Computed values

rhombohedral Cs₂K₂CdAsP [R3m] | GGA-PBEsol | ΔH_f: -0.36 eV atom⁻¹
tetragonal K₂CdGeSe₄(100) surface [I4̄], slab thickness = 11.3 Å | GGA-PBEsol | surface energy γ: 0.24 J m⁻²